Calculated properties

DFT (PBE) run on HfTaNbN3 (P3m1) (remark: doubtful: the pseudopotential, basis or grid may have caused an error) finished: energy of formation = -1.18 eV per atom